crystal	symmetry	theory	lattice constant a [Å]	lattice constant c [Å]
Si2CGe	R3m	GGA-PBE	3.414	18.17